Simulation summary

| crystal | case | theory | remark | EB(Cu 2p3/2) (EF = 0, calibrated to one experimental line) [eV] | ΔBE(Cu 2p3/2) vs. the substrate peak [eV] | Cu 2p3/2 CLS in the initial-state approximation, relative to the substrate peak [eV] | core-hole screening contribution to the Cu 2p3/2 BE shift relative to the substrate signal [eV] |
|---|---|---|---|---|---|---|---|
| uncovered (111) face of copper | surface Cu atom (bonded to 9 Cu, and to Mo of the adsorbate; 0.1 Å below the adsorbate-free surface's top heavy atom) beside reacted MoOCl4 (split into Cl3MoO (on Cu) and Cl (on Cu)), coverage = 1.14/nm2 | r²SCAN ΔSCF on r²SCAN+rVV10 geometries | its lab check passed, but had no case like this; other products may be lower | 932.91 | 0.11 | 0.26 | -0.15 |